Calculated properties

According to a mean-field microkinetic model on optB88-vdW//rev-vdW-DF2 (worse than guessing on published processes), thermal CoSi2 ALD on Si-terminated CoSi2(111) with the amidinate precursor Co(Me-amd)2 followed in turn by the co-reactants SiCl4 and H2 (doses: 10 Pa for 2 s then 100 Pa for 10 s then 100 Pa for 10 s, with 5 s purges, Me-amd: N,N'-dimethylacetamidinate) (remark: this model missed its lab check; growth from the precursor alone may be false; the precursor already loosens a ligand as it lands; the model has no sink for the precursor's carbon, so any that stays limits growth; unlimited, CVD-like growth from an endless supply of gas, off the film's composition, with solid C favoured) has a net Co growth per cycle (300 °C) of 1.8 atoms/nm², a net Si growth per cycle (300 °C) of 0.0062 atoms/nm², a net Co growth per cycle (400 °C) of 20 atoms/nm² and a net Si growth per cycle (400 °C) of 0.051 atoms/nm².

According to a mean-field microkinetic model on optB88-vdW//rev-vdW-DF2 (worse than guessing on published processes), thermal ALD, film: CoSi, starting surface: CoSi(100), mixed Co/Si termination, pulse sequence: CoH(PF3)4, SiH2I2 (doses: 10 Pa for 2 s then 100 Pa for 10 s, with 5 s purges) (remark: this model missed its lab check; growth from the precursor alone may be false; no growth of CoSi; that may be false, as this functional puts deposition too far uphill; not yet steady) has a net Co growth per cycle (400 °C) of 0.022 atoms/nm² and a net Si growth per cycle (400 °C) of 0.044 atoms/nm².